Computed values

Q: What does vdW-DF2 give for monoclinic Pt₄Pd₄ZnAg intermetallic in C2/m, No. 12 (remark: doubtful: it includes the strain energy of another functional's geometry)?
A: The energy of mixing from Pt2Pd2Zn and Pt2Pd2Ag in the Immm structure is 2.283 meV/atom.